{"formula": "gas-phase ion-pair formation e⁻ + HfCl3(NMe2) → HfCl3⁻ + NMe2⁺ (rearranged) + e⁻", "xc": "ωB97M-V//ωB97X-D3(BJ)", "remark": "not checked against measurements", "0 K thermochemical limit for the reaction [eV]": 8.63}
{"formula": "gas-phase ion-pair formation e⁻ + AsMe2(NHtBu) → AsMe2⁻ + NHtBu⁺ (rearranged) + e⁻", "xc": "ωB97M-V//ωB97X-D3(BJ)", "remark": "not checked against measurements", "0 K thermochemical limit for the reaction [eV]": 6.99}
{"formula": "the gas-phase dissociative ionization e⁻ + P(NHMe)3 → P(NHMe)2⁺ + NHMe + 2 e⁻", "xc": "r2SCAN-D4//ωB97X-D3(BJ)", "remark": "not checked against measurements", "0 K thermochemical limit for the reaction [eV]": 8.57}
{"formula": "the gas-phase dissociative ionization e⁻ + Ni(OH)(dmap) → Ni(OH)⁺ + dmap + 2 e⁻", "case": "dmap: 1-dimethylamino-2-propoxo", "xc": "ωB97M-V//ωB97X-D3(BJ)", "remark": "not checked against measurements", "0 K thermochemical limit for the reaction [eV]": 12.80}
{"formula": "gas-phase ion-pair formation e⁻ + WCl4(OiPr)2 → WCl4(OiPr)⁻ + OiPr⁺ (rearranged) + e⁻", "xc": "ωB97M-V//ωB97X-D3(BJ)", "remark": "not checked against measurements; far from the other functionals", "0 K thermochemical limit for the reaction [eV]": 5.43}
{"formula": "gas-phase dissociative ionization e⁻ + B(NH2)(NHtBu)2 → B(NHtBu)2 + NH2⁺ + 2 e⁻", "xc": "ωB97M-V//ωB97X-D3(BJ)", "remark": "not checked against measurements", "0 K thermochemical limit for the reaction [eV]": 16.38}
{"formula": "gas-phase dissociative ionization e⁻ + As(NEt2)2(OH) → As(NEt2)(OH)⁺ + NEt2 + 2 e⁻", "xc": "ωB97M-V//ωB97X-D3(BJ)", "remark": "not checked against measurements", "0 K thermochemical limit for the reaction [eV]": 8.62}
{"formula": "gas-phase dissociative electron attachment e⁻ + V(NtBu)F3 → VF3⁻ + NtBu", "xc": "ωB97M-V//ωB97X-D3(BJ)", "remark": "not checked against measurements", "0 K thermochemical limit for the reaction [eV]": 1.56}
{"formula": "the gas-phase dissociative ionization e⁻ + Ti(NMe2)2(OH) → Ti(NMe2)(OH) + NMe2⁺ (rearranged) + 2 e⁻", "xc": "PBE0-D3(BJ)//ωB97X-D3(BJ)", "remark": "not checked against measurements", "0 K thermochemical limit for the reaction [eV]": 9.33}
{"formula": "gas-phase dissociative electron attachment e⁻ + TiCl3(NMe2) → TiCl2(NMe2) + Cl⁻", "xc": "CCSD(T)//ωB97X-D3(BJ)", "remark": "not checked against measurements; some of this molecule's thresholds have a large triples correction", "0 K thermochemical limit for the reaction [eV]": 0.75}
{"formula": "gas-phase dissociative electron attachment e⁻ + C5Me5H → C9H13 (SMILES CC1=C(C)C(C)=C(C)[CH]1) + CH3⁻", "case": "parent molecule: pentamethylcyclopentadiene", "xc": "CCSD(T)//ωB97X-D3(BJ)", "remark": "not checked against measurements", "0 K thermochemical limit for the reaction [eV]": 2.89}
{"formula": "electron attachment to an isolated GaCl2(NiPr2) molecule with dissociation into neutral GaCl2 and the NiPr2⁻ anion", "xc": "ωB97M-V//ωB97X-D3(BJ)", "remark": "not checked against measurements", "0 K thermochemical limit for the reaction [eV]": 2.40}
{"formula": "gas-phase dissociative electron attachment e⁻ + MgCp(OSiMe3) → Mg(OSiMe3) + Cp⁻", "xc": "r2SCAN-D4//ωB97X-D3(BJ)", "remark": "not checked against measurements", "0 K thermochemical limit for the reaction [eV]": 1.71}
{"formula": "gas-phase dissociative ionization e⁻ + HfF(NMe2)2 → HfF(NMe2) + NMe2⁺ (rearranged) + 2 e⁻", "xc": "r2SCAN-D4//ωB97X-D3(BJ)", "remark": "not checked against measurements", "0 K thermochemical limit for the reaction [eV]": 10.08}
{"formula": "the gas-phase dissociative electron attachment e⁻ + Hf(NMe2)3(SMe) → Hf(NMe2)3 + SMe⁻", "xc": "B2GP-PLYP-D3(BJ)//ωB97X-D3(BJ)", "remark": "not checked against measurements", "0 K thermochemical limit for the reaction [eV]": 2.46}
{"formula": "process WF4(OH)(g) + e⁻ → WF3(OH)(g) + F⁺(g) + 2e⁻", "xc": "CCSD(T)//ωB97X-D3(BJ)", "remark": "not checked against measurements", "0 K thermochemical limit for the reaction [eV]": 22.08}